With ωB97M-V with measured sublimation enthalpies, we obtain for the balanced reaction Mo(CH2CHCH2)4(g) + 8 O3(g) ⟶ Mo(s) + 10 H2(g) + 12 CO2(g) (remark: this method missed its lab check) a ΔH_rxn(298 K) of -66.47 eV. Calculations on the reaction Ru(dmpd)2(g) + 14 (CH3)2NNH2(g) → Ru(s) + 14 CH3NCH2(g) + 14 HCN(g) + 25 H2(g) (dmpd: 2,4-dimethylpentadienyl) with ωB97M-V with measured sublimation enthalpies (remark: this method missed its lab check) yield a ΔH_rxn(298 K) of 19.78 eV.